Simulation summary

When Al₄Ir₂Mn in R-3m is calculated with optB88-vdW, the magnetization M is 0.45 μ_B/atom. When a neutral B interstitial defect in ClCu₆InO₈ in Fm-3m (32-atom cell, μ_i = μ_i(pure element)) is calculated with r2SCAN meta-GGA, the defect formation energy is -2.84 eV.